formula; space group; system; method; remark; result
phosphorus-substituted GaN in the wurtzite structure at an anion-site concentration of 4.17%; -; fully relaxed Ga₄₈P₂N₄₆ supercell; r2SCAN+rVV10; not checked against measurements; "static permittivity perpendicular to c (at fixed strain) 9.87; static permittivity along c (at fixed strain) 11.01"
a-In–Ga–Zn–O with cation ratio In:Ga:Zn = 1:3:2; -; "Ga atom (with a share of the trapped electrons; neighbours O at 1.87, 1.91 and 1.97 Å; nearest metal Ga at 2.54 Å; 3.46 Å from the defect) at interstitial H (charge -1; as a hydroxyl; nearest metals Ga at 2.4 Å, In at 2.7 Å, In at 2.8 Å, Ga at 3.1 Å and Zn at 3.4 Å)"; r2SCAN ΔSCF; "not checked against measurements; a learned potential made the glass; metals trap two of the electrons, and in HSE06 such forms are almost never as stable as charge +1; without the cell's charged background, about 0.2 eV higher per unit of positive charge"; core-level Ga 2p binding-energy shift (relative to its element's mean in the defect-free film) -0.16 eV
rhombohedral IGZO (ZnInGaO₄); R3m; substitutional Mg impurity at the In site (Mg(In)), ordered approximant, 1e20 defects/cc, each with charge -1, excl. free-carrier scattering, directional avg.; r2SCAN + T-matrix and Boltzmann transport; "this method missed its lab check on dopants that give free carriers; the real, disordered material conducts heat much less well"; lattice thermal conductivity at 300 K (with only the defect's mass change) 23.1 W/(m K)
single In atom on suspended graphene with a one-ring pore (six C atoms removed) and N substituted at its 6 rim sites; -; at the transition state for crossing the sheet; r2SCAN+rVV10; -; "distance from the sheet's mid-plane 0.00 Å; Bader charge of In 0.81 e; Hirshfeld moment of In 0.00 μB; net spin moment 0 μB; shortest In-N distance 2.84 Å; deformation energy of the sheet 0.04 eV"
CHC(O)O/Ir(211) adsorption system; -; -; rev-vdW-DF2; this method missed its lab check; formation energy (against CH4(g), H2O(g) and H2(g)) 2.37 eV
gas-phase dissociative electron attachment e⁻ + WOF4(NHMe2) → WOF4⁻ + HNMe2; -; -; PBE0-D3(BJ)//ωB97X-D3(BJ); not checked against measurements; thermochemical threshold energy at 0 K -1.13 eV
initially clean m-ZrO₂(1̄11) after O → 2 F exchange at 5.3 O sites per nm²; -; 1.33 nm² surface cell; HSE06//r2SCAN+rVV10; -; "highest occupied level of the slab (relative to vacuum) -9.51 eV; lowest unoccupied level of the slab (relative to vacuum) -4.32 eV"
amorphous indium gallium oxide with an atomic In:Ga ratio of 1:1; -; In atom (bonded to 6 O at 2.03 to 2.31 Å), non-defective cell, melt-quench realization 3; HSE06 on r2SCAN geometries; "such values missed their lab check, which had only other elements; a learned potential made the glass"; quadrupole coupling C_Q of ¹¹⁵In -247 MHz
bare m-HfO₂(001) + 17.1 HF(ads)/nm² in a rearranged geometry; -; removal of one surface atom as H2O(g), 1.05 nm² surface cell; rev-vdW-DF2//r2SCAN+rVV10; "not checked against measurements; a rebuilt layer, which a real surface needn't reach; an upper bound"; removal energy (at the easiest site found, with any ligands taken from the surface) 0.77 eV
tetragonal thallium copper selenide TlCu₂Se₂; I4/mmm; r2SCAN-optimized geometry; PBEsol + Boltzmann transport with a constant mean free path; not checked against measurements; "transverse orbital magnetoresistance Δρ/ρ (averaged over three axes, with field times mean free path at 100 T nm) 1.3 %; transverse orbital magnetoresistance Δρ/ρ (averaged over three axes, with field times mean free path at 1000 T nm) 42 %; longitudinal orbital magnetoresistance Δρ/ρ (averaged over three axes, with field times mean free path at 100 T nm) 0.65 %; longitudinal orbital magnetoresistance Δρ/ρ (averaged over three axes, with field times mean free path at 1000 T nm) 22 %"
C; Fd-3m; vacancy of C, net spin 1 μB at charge +1 and 0 μB at charge 0; HISS + one-dimensional multiphonon theory with HSE06 coupling; "the spin is unsure; may be a broken-symmetry spin state; other routes probably dominate; such values missed their lab check badly, and real capture can be far faster"; direct multiphonon capture cross-section at 300 K (hole capture at charge 0) 4.9e-18 cm²
isolated Se⁰–Br⁰ atom pair; -; lowest state found, E(AB) − E(A) − E(B); scalar-relativistic LDA; not checked against measurements; interaction energy (2.2 Å apart) -3.507 eV
O interstitial near the amorphous HfO₂/amorphous InGaZn₄O₇ interface; -; within amorphous HfO₂, 1.2 Å off interface 1, attached to 2 O in charge state q = +2, to 2 Hf and 1 Zn in charge state q = -2; DFT-HSE06; "one site in one model; the defect moves or rebonds away from this site; this method missed its lab check"; isotropic O-17 hyperfine coupling of the atom with the most spin (charge state -1) -65.9 MHz
formation of the SiHBr⁺/O⁻ ion pair in electron collisions with free Si(O)HBr molecules; -; -; PBE0-D3(BJ)//ωB97X-D3(BJ); not checked against measurements; thermochemical threshold energy at 0 K 13.37 eV
elemental silicon (Si); -; In-In pair (In(Si)–In(Si)), charge -1, spin 1/2, about D3d symmetry, nucleus: Si with 4 Si at 2.34 to 2.36 Å, 7.55 Å from the atom with the most spin, mean of 6 alike; DFT-HSE06; the isotropic part lacks core polarization; "principal ²⁹Si hyperfine value (smallest in size) -2.94 MHz; principal ²⁹Si hyperfine value (middle in size) -3.00 MHz; principal ²⁹Si hyperfine value (largest in size) -5.72 MHz"
Li2AuGe; F-43m; r2SCAN structure; DFT-r2SCAN; -; product ρλ of resistivity and mean free path (constant mean free path) 11.0 ×10⁻¹⁶ Ω m²